First-principles data

With r2SCAN+rVV10, we obtain for MoO₂Cl₂ adsorption on Si(100)-2×1 with a single Br on each atom of every dimer (coverage 0.85 per nm², intact) (remark: at best metastable, as a reacted form is lower in r2SCAN+rVV10) a shortest nonbonded distance from Mo of the adsorbed species to Br of the substrate surface of 3.72 Å, a largest change in molybdenum-oxygen bond length on adsorption of 0.004 Å and a largest change in molybdenum-chlorine bond length on adsorption of 0.000 Å.